Relaxed structures from a DFT study of O on Si's site at the extrinsic stacking fault on (111) in Si (Fd-3m)

They can include metastable forms, forms that only their symmetry keeps from distorting, and reference structures, such as a clean host or a free molecule. Many lattices were held, and may come from another functional. Learned potentials proposed many of the starting structures, and made any amorphous part.

A periodic cell with the fault and a point defect at one site (1 O and 239 Si atoms), relaxed in r2SCAN:
240
Lattice="11.54 -6.6626 0 0 13.3252 0 0 0 31.4439" pbc="T T T"
Si 11.538 -6.66 2.336
Si 5.768 -3.329 2.337
Si 9.614 -3.328 2.337
Si 3.844 0.002 2.338
Si 7.69 0.003 2.335
Si 11.537 0.003 2.337
Si 1.921 3.334 2.339
Si 5.768 3.335 2.338
Si 9.615 3.334 2.338
Si 3.845 6.665 2.336
Si 7.692 6.665 2.337
Si 1.921 9.996 2.337
Si 7.691 -4.439 3.123
Si 11.536 -4.439 3.123
Si 1.92 -1.109 3.122
Si 5.768 -1.108 3.123
Si 9.612 -1.106 3.12
Si 3.844 2.224 3.122
Si 7.691 2.224 3.123
Si 11.538 2.224 3.123
Si 1.921 5.556 3.123
Si 5.768 5.556 3.123
Si 9.615 5.555 3.123
Si 3.844 8.886 3.123
Si 7.688 -4.438 5.479
Si 11.532 -4.439 5.479
Si 5.765 -1.108 5.479
Si 9.608 -1.105 5.474
Si 3.841 2.224 5.478
Si 7.689 2.225 5.479
Si 11.535 2.224 5.479
Si 1.917 5.557 5.479
Si 5.766 5.557 5.479
Si 9.612 5.555 5.479
Si 3.842 8.887 5.479
Si 1.917 12.216 5.478
Si 3.841 -2.218 6.264
Si 7.688 -2.218 6.265
Si 11.529 -2.215 6.257
Si 1.917 1.113 6.26
Si 5.765 1.114 6.262
Si 9.612 1.114 6.265
Si 3.841 4.447 6.26
Si 7.688 4.446 6.264
Si 11.533 4.444 6.266
Si 1.918 7.779 6.267
Si 5.765 7.778 6.266
Si 9.61 7.776 6.267
Si 3.838 -2.214 8.621
Si 7.686 -2.218 8.622
Si 11.526 -2.214 8.61
Si 1.915 1.114 8.614
Si 5.761 1.114 8.617
Si 9.61 1.114 8.622
Si 3.839 4.445 8.614
Si 7.682 4.444 8.621
Si 11.529 4.443 8.623
Si 1.917 7.781 8.624
Si 5.763 7.78 8.623
Si 9.606 7.774 8.625
Si 5.761 -3.322 9.409
Si 9.61 -3.329 9.406
Si 3.838 0.009 9.403
Si 7.686 0.003 9.402
Si 11.534 0.003 9.406
Si 1.909 3.338 9.382
Si 5.757 3.332 9.403
Si 9.603 3.334 9.41
Si 3.841 6.666 9.4
Si 7.681 6.663 9.411
Si 11.533 6.665 9.401
Si 1.916 10.003 9.411
Si 1.927 3.327 11.728
Si 11.536 -6.66 11.754
Si 5.757 -3.316 11.767
Si 9.61 -3.332 11.763
Si 7.68 0.005 11.756
Si 11.535 0.004 11.763
Si 3.833 0.05 11.758
Si 5.718 3.315 11.757
Si 9.595 3.332 11.767
Si 3.84 6.662 11.753
Si 7.675 6.661 11.769
Si 1.915 10.008 11.769
Si 1.931 -1.086 12.545
Si 5.746 -1.083 12.542
Si 9.608 -1.107 12.54
Si 0.008 2.226 12.531
Si 7.656 2.225 12.542
Si 11.529 2.228 12.545
Si 1.921 5.54 12.53
Si 5.751 5.531 12.545
Si 9.609 5.556 12.542
Si 3.838 8.885 12.541
Si 7.681 8.887 12.545
Si 3.803 2.245 12.582
Si 9.641 -1.126 14.912
Si 1.987 -0.973 14.917
Si 5.735 -0.995 14.915
Si 0.122 2.198 14.899
Si 7.575 2.191 14.915
Si 5.682 5.426 14.916
Si 2.003 5.456 14.899
Si 9.601 5.54 14.914
Si 0.004 8.889 14.917
Si 3.848 8.901 14.914
Si 7.689 8.875 14.917
Si 9.685 -3.359 15.691
Si 5.755 -3.265 15.696
Si 7.717 -0.015 15.707
Si 3.882 0.299 15.744
O 3.944 2.164 15.652
Si 5.529 3.149 15.744
Si 2.183 3.18 15.671
Si 9.551 3.309 15.696
Si 0.056 6.615 15.692
Si 7.636 6.6 15.695
Si 3.848 6.67 15.703
Si 11.533 6.656 15.703
Si 1.948 10.073 15.695
Si 5.778 -3.327 18.046
Si 9.635 -3.343 18.041
Si 1.973 3.301 18.028
Si 9.616 3.32 18.046
Si 0.018 6.65 18.041
Si 7.69 6.651 18.044
Si 1.93 10.001 18.044
Si 0.009 -0.002 18.055
Si 3.859 0.019 18.078
Si 7.7 -0.005 18.059
Si 5.759 3.309 18.078
Si 3.852 6.655 18.054
Si 3.855 -2.218 18.83
Si 7.709 -2.228 18.835
Si 9.629 1.098 18.836
Si 0.031 4.422 18.805
Si 7.694 4.432 18.83
Si 1.932 7.774 18.833
Si 5.773 7.772 18.834
Si 9.619 7.763 18.833
Si 0.001 11.1 18.835
Si 1.93 1.104 18.867
Si 5.784 1.101 18.884
Si 3.854 4.438 18.866
Si 3.853 -2.218 21.209
Si 7.704 -2.227 21.211
Si 1.927 1.106 21.234
Si 5.781 1.103 21.247
Si 9.627 1.103 21.211
Si 0.018 4.43 21.192
Si 3.851 4.439 21.234
Si 7.694 4.433 21.209
Si 1.93 7.773 21.209
Si 5.775 7.772 21.21
Si 9.619 7.766 21.209
Si 0.003 11.099 21.211
Si 5.776 -3.332 21.999
Si 9.63 -3.336 21.993
Si 3.852 -0.005 22.016
Si 7.708 -0.009 22.011
Si 1.929 3.327 22.014
Si 5.776 3.329 22.016
Si 9.621 3.325 21.999
Si 0.011 6.652 21.993
Si 3.852 6.664 22.006
Si 7.696 6.656 21.999
Si 1.93 9.993 21.999
Si 0 13.319 22.006
Si 5.775 -3.333 24.354
Si 9.625 -3.334 24.351
Si 3.85 -0.005 24.367
Si 7.703 -0.006 24.363
Si 1.926 3.329 24.365
Si 5.775 3.33 24.367
Si 9.62 3.328 24.354
Si 0.006 6.656 24.35
Si 3.851 6.663 24.359
Si 7.697 6.659 24.354
Si 1.928 9.993 24.354
Si 0.001 13.321 24.36
Si 7.7 -4.443 25.136
Si 5.776 -1.114 25.145
Si 9.626 -1.115 25.144
Si 0.003 2.217 25.145
Si 3.851 2.219 25.146
Si 7.699 2.217 25.145
Si 9.619 5.548 25.143
Si 1.928 5.551 25.144
Si 5.774 5.553 25.146
Si 0.005 8.879 25.136
Si 3.851 8.884 25.142
Si 1.925 12.211 25.146
Si 7.697 -4.442 27.494
Si 1.925 -1.112 27.501
Si 5.774 -1.111 27.501
Si 9.622 -1.112 27.499
Si 0.002 2.22 27.5
Si 3.849 2.221 27.501
Si 7.697 2.22 27.5
Si 1.926 5.553 27.5
Si 5.773 5.553 27.501
Si 9.618 5.551 27.499
Si 0.003 8.882 27.494
Si 3.85 8.884 27.498
Si 9.618 -5.553 28.284
Si 3.849 -2.221 28.285
Si 7.697 -2.222 28.284
Si 1.925 1.11 28.286
Si 5.773 1.11 28.285
Si 9.621 1.11 28.283
Si 0.004 4.441 28.286
Si 3.849 4.442 28.285
Si 7.695 4.441 28.285
Si 1.926 7.774 28.283
Si 5.774 7.775 28.283
Si 0.001 11.102 28.283
Si 9.617 -5.551 30.639
Si 3.847 -2.219 30.641
Si 7.694 -2.22 30.639
Si 1.924 1.112 30.641
Si 5.77 1.112 30.64
Si 9.617 1.112 30.639
Si 0.001 4.443 30.641
Si 3.847 4.443 30.641
Si 7.694 4.443 30.641
Si 1.924 7.775 30.639
Si 5.771 7.775 30.639
Si 0 11.105 30.639
Si 5.771 -3.329 31.426
Si 9.617 -3.33 31.425
Si 0 0.001 31.424
Si 3.847 0.001 31.426
Si 7.693 0.002 31.424
Si 1.924 3.333 31.427
Si 5.77 3.333 31.427
Si 9.617 3.333 31.426
Si 0.001 6.665 31.425
Si 3.847 6.665 31.425
Si 7.694 6.664 31.425
Si 1.924 9.995 31.426

A periodic cell with the fault and a point defect at one site (1 O and 239 Si atoms), relaxed in r2SCAN:
240
Lattice="11.54 -6.6626 0 0 13.3252 0 0 0 31.4439" pbc="T T T"
Si 9.57 3.305 -0.002
Si 7.646 6.636 -0.002
Si 5.637 3.255 0.202
Si 5.707 -3.265 2.34
Si 9.589 -3.336 2.325
Si 7.659 -0.003 2.349
Si 3.656 0.14 2.277
Si 1.95 3.096 2.277
Si 9.621 3.3 2.345
Si 0.025 6.575 2.34
Si 3.827 6.634 2.349
Si 11.48 6.628 2.327
Si 7.668 6.682 2.345
Si 1.906 9.973 2.325
Si 5.714 3.298 2.657
Si 11.507 -4.478 3.094
Si 7.652 -4.403 3.122
Si 9.599 -1.124 3.121
Si 5.647 -0.982 3.102
Si 1.972 5.382 3.102
Si 9.579 5.531 3.124
Si 0.014 8.828 3.122
Si 3.826 8.875 3.121
Si 1.875 12.205 3.094
Si 7.724 2.201 3.165
Si 5.767 5.588 3.165
O 4.589 2.643 3.732
Si 4.105 2.369 5.326
Si 1.955 -1.072 5.441
Si 0.049 2.229 5.441
Si 7.733 -4.406 5.473
Si 5.777 -1.076 5.457
Si 9.648 -1.094 5.475
Si 7.771 2.222 5.512
Si 1.956 5.541 5.457
Si 5.81 5.619 5.512
Si 9.637 5.564 5.475
Si 0.051 8.9 5.473
Si 3.877 8.902 5.475
Si 2.082 1.202 6.072
Si 9.662 -5.534 6.243
Si 3.864 -2.196 6.247
Si 7.712 -2.185 6.244
Si 0.03 4.444 6.247
Si 1.964 7.771 6.244
Si 0.038 11.135 6.243
Si 5.845 1.124 6.284
Si 9.688 1.122 6.28
Si 3.896 4.499 6.282
Si 7.721 4.458 6.271
Si 5.815 7.829 6.28
Si 2.01 1.16 8.488
Si 9.654 -5.534 8.597
Si 3.87 -2.202 8.603
Si 7.715 -2.196 8.604
Si 5.805 1.129 8.631
Si 9.661 1.126 8.628
Si 0.029 4.453 8.603
Si 3.881 4.462 8.63
Si 7.724 4.459 8.622
Si 1.956 7.779 8.604
Si 5.805 7.804 8.628
Si 0.034 11.127 8.597
Si 0.073 0.042 9.329
Si 5.795 -3.302 9.402
Si 9.641 -3.314 9.385
Si 3.873 0.022 9.379
Si 7.731 0.019 9.403
Si 1.956 3.343 9.378
Si 5.802 3.35 9.408
Si 9.653 3.353 9.397
Si 0.038 6.67 9.402
Si 3.882 6.685 9.402
Si 7.731 6.683 9.396
Si 1.951 10.006 9.385
Si 9.637 -3.318 11.742
Si 0.044 0.025 11.704
Si 3.865 0.016 11.738
Si 1.947 3.338 11.737
Si 9.644 3.347 11.749
Si 7.721 6.678 11.749
Si 1.945 10.005 11.742
Si 5.791 -3.312 11.754
Si 7.72 0.014 11.755
Si 5.793 3.344 11.759
Si 0.028 6.67 11.754
Si 3.872 6.678 11.754
Si 7.715 -4.427 12.537
Si 1.945 -1.098 12.528
Si 5.789 -1.091 12.537
Si 9.641 -1.101 12.54
Si 0.023 2.233 12.528
Si 3.866 2.232 12.538
Si 7.719 2.236 12.541
Si 1.95 5.558 12.536
Si 5.797 5.567 12.541
Si 9.657 5.575 12.516
Si 0.024 8.894 12.537
Si 3.867 8.899 12.54
Si 7.705 -4.434 14.912
Si 1.934 -1.103 14.906
Si 5.78 -1.1 14.913
Si 9.629 -1.106 14.914
Si 0.012 2.226 14.906
Si 3.858 2.227 14.913
Si 7.707 2.229 14.915
Si 1.937 5.555 14.913
Si 5.784 5.56 14.915
Si 9.637 5.563 14.898
Si 0.013 8.889 14.912
Si 3.857 8.891 14.914
Si 5.78 -3.323 15.701
Si 9.628 -3.327 15.701
Si 0.013 0.007 15.7
Si 3.854 0.006 15.702
Si 7.704 0.006 15.702
Si 1.933 3.335 15.702
Si 5.78 3.337 15.701
Si 9.63 3.342 15.697
Si 0.012 6.667 15.701
Si 3.858 6.669 15.702
Si 7.709 6.668 15.697
Si 1.933 10.001 15.701
Si 5.771 -3.33 18.054
Si 9.618 -3.332 18.055
Si 0.001 0 18.054
Si 3.846 0.001 18.056
Si 7.695 0.001 18.055
Si 1.924 3.33 18.056
Si 5.771 3.332 18.054
Si 9.618 3.334 18.052
Si 0.002 6.663 18.054
Si 3.849 6.663 18.055
Si 7.697 6.663 18.051
Si 1.924 9.995 18.055
Si 3.846 -2.221 18.844
Si 7.693 -2.22 18.843
Si 1.921 1.109 18.848
Si 5.769 1.11 18.843
Si 9.617 1.112 18.843
Si 0 4.441 18.844
Si 3.846 4.441 18.843
Si 7.693 4.442 18.843
Si 1.924 7.772 18.843
Si 5.771 7.773 18.843
Si 9.616 7.772 18.844
Si -0.001 11.104 18.844
Si 7.68 -2.225 21.219
Si 11.528 -2.228 21.219
Si 1.907 1.101 21.225
Si 5.757 1.104 21.219
Si 9.605 1.104 21.221
Si 3.835 4.434 21.219
Si 7.682 4.435 21.219
Si 11.526 4.433 21.22
Si 1.913 7.763 21.219
Si 5.759 7.766 21.221
Si 9.602 7.765 21.22
Si 3.834 11.097 21.219
Si 9.601 -3.338 22.005
Si 3.833 -0.008 22.009
Si 7.679 -0.005 22.011
Si 11.528 -0.009 22.01
Si 1.91 3.323 22.009
Si 5.758 3.324 22.01
Si 9.602 3.323 22.013
Si 3.836 6.653 22.011
Si 7.679 6.654 22.013
Si 11.52 6.651 22.015
Si 1.91 9.983 22.005
Si 5.756 9.988 22.01
Si 9.588 -3.343 24.358
Si 3.822 -0.013 24.363
Si 7.668 -0.009 24.368
Si 11.52 -0.016 24.366
Si 1.9 3.317 24.363
Si 5.749 3.319 24.366
Si 9.591 3.316 24.369
Si 3.827 6.645 24.368
Si 7.667 6.648 24.369
Si 11.504 6.642 24.373
Si 1.899 9.975 24.358
Si 5.746 9.985 24.366
Si 11.509 -4.456 25.138
Si 9.591 -1.123 25.147
Si 3.825 2.208 25.148
Si 11.515 2.204 25.149
Si 3.823 8.868 25.147
Si 7.667 8.87 25.149
Si 1.896 12.195 25.138
Si 5.744 -1.119 25.156
Si 7.667 2.21 25.162
Si 1.903 5.534 25.156
Si 5.747 5.535 25.162
Si 9.577 5.53 25.173
Si 11.496 -4.462 27.488
Si 5.734 -1.119 27.515
Si 9.583 -1.128 27.503
Si 3.815 2.203 27.504
Si 7.656 2.204 27.524
Si 11.507 2.198 27.505
Si 1.898 5.526 27.515
Si 5.737 5.529 27.524
Si 9.556 5.517 27.541
Si 3.815 8.863 27.504
Si 7.657 8.867 27.505
Si 1.884 12.187 27.488
Si 1.88 1.085 28.248
Si 7.658 -2.236 28.29
Si 11.505 -2.245 28.282
Si 5.733 1.102 28.316
Si 9.584 1.09 28.297
Si 3.821 4.414 28.316
Si 11.501 4.419 28.287
Si 1.892 7.75 28.29
Si 5.736 7.756 28.298
Si 9.577 7.751 28.287
Si 3.808 11.087 28.282
Si 7.627 4.404 28.368
Si 11.489 -2.252 30.637
Si 7.648 -2.233 30.644
Si 1.867 1.079 30.586
Si 11.49 4.416 30.64
Si 1.89 7.741 30.644
Si 9.568 7.743 30.64
Si 3.794 11.076 30.637
Si 5.715 1.098 30.68
Si 9.582 1.084 30.655
Si 3.808 4.401 30.68
Si 5.73 7.756 30.655
Si 7.582 4.378 30.76
Si 9.568 -3.356 31.42
Si 3.777 -0.018 31.4
Si 7.652 -0.013 31.439
Si 11.511 -0.036 31.432
Si 1.873 3.281 31.4
Si 3.814 6.634 31.439
Si 11.497 6.638 31.415
Si 1.877 9.964 31.42
Si 5.724 9.988 31.432

A periodic cell with the fault and a point defect at one site (1 O and 239 Si atoms), relaxed in r2SCAN:
240
Lattice="11.54 -6.6626 0 0 13.3252 0 0 0 31.4439" pbc="T T T"
Si 3.878 -0.019 0.025
Si 1.923 3.371 0.025
O 0.743 0.433 0.595
Si 0.259 0.151 2.187
Si 5.801 -3.314 2.334
Si 9.65 -3.342 2.317
Si 7.744 0.017 2.332
Si 5.791 3.344 2.335
Si 9.649 3.371 2.301
Si 0.03 6.681 2.335
Si 3.886 6.7 2.332
Si 7.743 6.671 2.301
Si 1.93 10.03 2.317
Si 3.925 0.001 2.372
Si 1.964 3.398 2.373
Si 9.775 5.645 2.932
Si 7.723 -4.439 3.106
Si 1.999 -1.095 3.144
Si 5.841 -1.098 3.139
Si 9.657 -1.111 3.103
Si 3.876 2.237 3.131
Si 0.05 2.28 3.143
Si 7.732 2.252 3.102
Si 1.969 5.608 3.139
Si 5.815 5.571 3.102
Si 0.017 8.908 3.106
Si 3.866 8.92 3.103
Si 9.703 5.602 5.347
Si 7.722 -4.431 5.462
Si 1.958 -1.092 5.491
Si 5.815 -1.096 5.487
Si 9.649 -1.104 5.463
Si 0.034 2.241 5.491
Si 3.877 2.238 5.482
Si 7.728 2.243 5.456
Si 1.959 5.583 5.487
Si 5.807 5.57 5.456
Si 0.024 8.902 5.463
Si 3.868 8.908 5.463
Si 9.649 -5.541 6.239
Si 9.644 1.122 6.245
Si 7.766 4.483 6.189
Si 5.794 7.79 6.245
Si 0.026 11.127 6.239
Si 3.884 -2.202 6.263
Si 7.731 -2.214 6.263
Si 1.955 1.129 6.269
Si 5.807 1.132 6.257
Si 0.036 4.465 6.263
Si 3.884 4.462 6.257
Si 1.949 7.802 6.263
Si 9.639 -5.546 8.599
Si 3.872 -2.208 8.617
Si 7.72 -2.214 8.616
Si 1.946 1.123 8.621
Si 5.797 1.125 8.611
Si 9.638 1.121 8.604
Si 0.025 4.456 8.617
Si 3.874 4.457 8.611
Si 7.737 4.466 8.565
Si 1.944 7.792 8.616
Si 5.79 7.785 8.604
Si 0.017 11.12 8.6
Si 5.793 -3.323 9.398
Si 9.643 -3.326 9.394
Si 0.019 0.01 9.396
Si 3.872 0.014 9.399
Si 7.717 0.009 9.396
Si 1.949 3.345 9.399
Si 9.637 3.343 9.387
Si 5.809 3.353 9.375
Si 0.02 6.678 9.398
Si 3.867 6.677 9.396
Si 7.715 6.673 9.386
Si 1.941 10.012 9.395
Si 9.631 -3.329 11.75
Si 5.792 3.343 11.736
Si 9.627 3.338 11.744
Si 7.705 6.667 11.744
Si 5.783 -3.327 11.753
Si 0.01 0.005 11.75
Si 3.861 0.007 11.752
Si 7.706 0.006 11.75
Si 1.937 3.339 11.752
Si 0.011 6.67 11.752
Si 3.859 6.67 11.75
Si 1.933 10.003 11.75
Si 7.706 -4.439 12.54
Si 1.934 -1.102 12.541
Si 5.782 -1.106 12.54
Si 9.627 -1.107 12.54
Si 0.013 2.225 12.541
Si 3.865 2.231 12.532
Si 7.706 2.227 12.539
Si 1.934 5.559 12.54
Si 5.782 5.559 12.538
Si 9.626 5.557 12.539
Si 0.009 8.891 12.54
Si 3.856 8.89 12.54
Si 1.923 -1.11 14.916
Si 5.769 -1.112 14.915
Si 9.615 -1.112 14.916
Si 0.001 2.22 14.916
Si 3.849 2.222 14.91
Si 7.692 2.22 14.915
Si 11.538 2.221 14.917
Si 1.922 5.552 14.915
Si 5.769 5.551 14.915
Si 9.615 5.551 14.915
Si 3.845 8.883 14.916
Si 7.693 8.881 14.917
Si 9.615 -3.334 15.705
Si 3.845 0 15.703
Si 7.69 -0.003 15.705
Si 11.538 -0.002 15.705
Si 1.923 3.329 15.703
Si 5.768 3.33 15.705
Si 9.613 3.33 15.707
Si 3.844 6.66 15.704
Si 7.691 6.659 15.707
Si 11.537 6.661 15.705
Si 1.921 9.993 15.705
Si 5.767 9.992 15.705
Si 9.607 -3.339 18.058
Si 3.836 -0.005 18.057
Si 7.68 -0.008 18.059
Si 11.53 -0.009 18.058
Si 1.914 3.324 18.057
Si 5.756 3.323 18.058
Si 9.602 3.324 18.061
Si 3.834 6.655 18.058
Si 7.681 6.653 18.061
Si 11.529 6.656 18.058
Si 1.912 9.988 18.058
Si 5.758 9.989 18.058
Si 7.682 -2.23 18.848
Si 11.53 -2.231 18.849
Si 1.912 1.103 18.848
Si 9.604 1.1 18.844
Si 11.526 4.434 18.846
Si 1.91 7.767 18.848
Si 5.755 7.766 18.843
Si 9.604 7.764 18.846
Si 3.833 11.099 18.849
Si 5.756 1.103 18.851
Si 3.833 4.433 18.851
Si 7.675 4.43 18.853
Si 7.673 -2.238 21.225
Si 11.52 -2.238 21.226
Si 1.902 1.098 21.224
Si 5.744 1.095 21.228
Si 9.593 1.091 21.217
Si 3.82 4.427 21.228
Si 7.657 4.42 21.231
Si 11.515 4.429 21.221
Si 1.899 7.764 21.225
Si 5.742 7.761 21.217
Si 9.593 7.757 21.221
Si 3.822 11.096 21.226
Si 9.597 -3.35 22.017
Si 3.82 -0.011 22.024
Si 7.669 -0.017 22.012
Si 11.516 -0.016 22.01
Si 1.901 3.314 22.024
Si 5.73 3.308 22.036
Si 9.589 3.311 22.001
Si 3.82 6.649 22.012
Si 7.662 6.648 22
Si 11.518 6.65 22.01
Si 1.897 9.986 22.018
Si 5.745 9.981 22.01
Si 9.577 3.304 24.349
Si 7.649 6.642 24.349
Si 9.591 -3.358 24.375
Si 3.809 -0.017 24.384
Si 7.66 -0.023 24.366
Si 11.507 -0.02 24.364
Si 1.89 3.308 24.384
Si 5.709 3.297 24.401
Si 3.81 6.646 24.366
Si 11.508 6.645 24.364
Si 1.888 9.986 24.376
Si 5.736 9.976 24.364
Si 9.585 -1.133 25.149
Si 7.654 2.198 25.148
Si 11.502 2.203 25.142
Si 5.73 5.53 25.148
Si 9.573 5.527 25.108
Si 3.811 8.868 25.15
Si 7.658 8.859 25.142
Si 11.514 -4.469 25.176
Si 5.737 -1.131 25.157
Si 3.78 2.183 25.228
Si 1.888 5.535 25.157
Si 1.886 12.207 25.176
Si 9.561 5.521 27.446
Si 11.502 -4.482 27.54
Si 5.736 -1.136 27.514
Si 9.584 -1.142 27.504
Si 7.643 2.195 27.5
Si 11.488 2.193 27.497
Si 1.884 5.536 27.514
Si 5.722 5.522 27.5
Si 3.802 8.872 27.504
Si 7.643 8.853 27.497
Si 1.869 12.203 27.54
Si 3.736 2.158 27.62
Si 7.666 -2.256 28.291
Si 11.508 -2.248 28.298
Si 5.724 1.084 28.301
Si 9.571 1.082 28.281
Si 3.8 4.416 28.302
Si 7.651 4.418 28.275
Si 11.471 4.425 28.26
Si 5.722 7.749 28.28
Si 9.567 7.723 28.26
Si 1.878 7.767 28.292
Si 3.806 11.091 28.298
Si 1.791 1.035 28.507
Si 7.72 -2.308 30.644
Si 5.775 1.081 30.649
Si 9.6 1.091 30.629
Si 7.634 4.408 30.631
Si 3.823 4.463 30.649
Si 11.35 4.586 30.581
Si 9.645 7.537 30.582
Si 1.86 7.842 30.644
Si 5.743 7.77 30.629
Si 11.521 -2.248 30.652
Si 3.813 11.103 30.652
Si 1.87 1.081 30.961
Si 9.668 -3.501 31.406
Si 7.708 -0.054 31.426
Si 11.52 -0.008 31.425
Si 5.733 3.311 31.428
Si 9.569 3.323 31.398
Si 7.661 6.627 31.398
Si 3.806 6.704 31.426
Si 5.753 9.982 31.425
Si 1.8 10.125 31.405
